DFT results

DFT (r2SCAN) gives spinel Fe2GaO4 an enthalpy of formation of -1.7 eV per atom. r²SCAN+rVV10 predicts that tetragonal manganese zirconium nitride (MnZrN) in P4/nmm, No. 129 has an enthalpy of formation of -1.3 eV per atom.